{"compound": "Ca4Mg4SiGe3", "space_group": "I4mm, #107", "method": "evGW0@r2SCAN", "computed band gap [eV]": 0.64}
{"compound": "Rb2CuAgZn2S4", "space_group": "C2/m, #12", "method": "r2SCAN meta-GGA", "volume [Å³ per atom]": 24.1}
{"compound": "In4AsSb3", "space_group": "P-1, #2", "system": "In_Sb[0] (site 1 of 2), 32-atom cell, chemical potentials of the pure elements", "method": "HSE06 hybrid DFT", "remark": "doubtful: it includes the strain energy of another functional's geometry", "formation energy [eV]": -0.06}
{"compound": "HfIrSn", "space_group": "F-43m", "system": "(110) surface, 4.5 Å film", "method": "r2SCAN meta-GGA", "surface energy [J/m²]": 1.69}
{"compound": "TiMoC", "system": "(110) thin film, thickness ≈ 8 Å, V substituted for the outermost Ti", "method": "DFT (PBEsol)", "mean distance to the nearest neighbour [Å]": 2.011, "height between the outermost atoms [Å]": 5.902, "distance from a replaced site to the nearest atom of the rest of the film [Å]": 1.939}
{"compound": "ZrSn3S7Te", "space_group": "P3m1", "system": "neutral Sn vacancy (site 1 of 3), 36-atom cell, from the pure elements", "method": "HSE06+D3(BJ)", "remark": "doubtful: it includes the strain energy of another functional's geometry", "formation energy [eV]": 0.83}
{"compound": "MgCd3Se2Te2", "space_group": "Amm2", "method": "TASK", "computed widest gap near the Fermi level [eV]": 2.181, "computed gap between filled and empty levels [eV]": 2.181}
{"compound": "Ba2SrAl2As4", "space_group": "P-1, #2", "method": "HSE06 hybrid DFT", "computed widest gap near the Fermi level [eV]": 0.793, "computed gap between filled and empty levels [eV]": 0.793}
{"compound": "Cd2HgTe3", "system": "(010) film, about 14 Å thick ({110} on the underlying cubic axes), with Se for the outermost Te", "method": "HISS", "electron affinity [eV]": 4.17}
{"compound": "CdZnO2", "space_group": "Pna21, #33", "system": "(100) surface plane, slab thickness = 14.7 Å", "method": "optPBE-vdW", "electron affinity [eV]": 5.28}
{"compound": "VAgAl2", "space_group": "P4/mmm, #123", "system": "(110) surface plane, slab thickness = 9.7 Å", "method": "vdW-DF-C09", "density of states within about 0.2 eV of the Fermi level [states/eV per atom]": 0.423}
{"compound": "Pb2Sn2SeTe3", "space_group": "C2/m, #12", "system": "(100) surface plane, slab thickness = 21.8 Å", "method": "optB86b-vdW", "remark": "doubtful: it includes the strain energy of another functional's geometry", "surface energy [J/m²]": 0.58}
{"compound": "CrAl2", "system": "(001) film, about 12 Å thick, with In for the outermost Al", "method": "HSEsol", "magnetic moment [μB per atom]": 1.11}
{"compound": "Fr3HCl2", "space_group": "P-3m1", "system": "Ba substituting for Fr (next to 3 Cl and 3 H), 1 in 12", "method": "r2SCAN0", "net spin moment of the cell [μB]": 1, "largest spin moment on one atom [μB]": 0.058}
{"compound": "Ga2AsSb", "space_group": "Pmn21, #31", "system": "(110) surface plane, slab thickness = 8.1 Å", "method": "DFT-LDA", "remark": "doubtful: it includes the strain energy of another functional's geometry", "surface energy [J/m²]": 0.86}
{"compound": "SrTiSn3", "space_group": "P63/mmc, #194", "method": "SevenNet-l3i5 (machine-learned potential)", "remark": "without LO-TO splitting", "highest zone-center phonon [cm⁻¹]": 226}
{"compound": "FeCo3", "space_group": "P-3m1, #164", "system": "(10-10) surface plane, slab thickness = 8.5 Å", "method": "HSE06 hybrid DFT", "remark": "doubtful: it includes the strain energy of another functional's geometry", "surface energy [J/m²]": 1.67}
{"compound": "Sr2Pd", "space_group": "I4/mcm, #140", "system": "(101) surface plane, slab thickness = 5.1 Å", "method": "r2SCAN meta-GGA", "work function [eV]": 2.48}
{"compound": "CdAl4As4Se", "space_group": "R3m, #160", "system": "Te_As (site 1 of 4), 1/16 substitution", "method": "PET-OMat-S (machine-learned potential)", "substitution energy [eV]": 0.24}
{"compound": "NaNiSO4F", "space_group": "C2/c, #15", "system": "V_Na[0], 32-atom cell, chemical potentials of the pure elements", "method": "r2SCAN meta-GGA", "remark": "not the ground state", "formation energy [eV]": 4.87}
{"compound": "CdZn3S2Te2", "space_group": "P3m1, #156", "system": "Se_Te (site 1 of 2), 1/8 substitution", "method": "HSE06 hybrid DFT", "computed widest gap near the Fermi level [eV]": 1.363, "computed gap between filled and empty levels [eV]": 1.363}
{"compound": "zircon-type ScPO4", "method": "r2SCAN+rVV10", "remark": "doubtful: it includes the strain energy of another functional's geometry", "formation energy [eV per atom]": -3.27}
{"compound": "Mg3La4Ag", "space_group": "P4/mmm", "system": "In substituting for Ag, 1 in 4", "method": "r2SCAN+SOC", "remark": "doubtful: it includes the strain energy of another functional's geometry", "substitution energy [eV]": -0.69}
{"compound": "Y2SiI2", "space_group": "R-3m", "method": "rev-vdW-DF2", "density of states within about 0.4 eV of the Fermi level [states/eV per atom]": 0.220}